First-principles data

compound, space group, system, theory, transition level above valence band (+1/-1) [eV], transition level below conduction band (+1/-1) [eV]
tetragonal lithium calcium germanate (Li2CaGeO4), "I-42m, no. 121", magnesium-on-lithium substitution, HSE06, 5.39, 0.78